Compound & Space group & System & Theory & Result \\
\hline
CdPbO3 & R-3 & (10-11) surface, 9.3 Å film & r2SCAN meta-GGA & surface energy σ 1.2 J m-2 \\
Sr3AsSb & Pmmn, no. 59 & - & PBEsol+D3 & computed electronic band gap 0.9 eV \\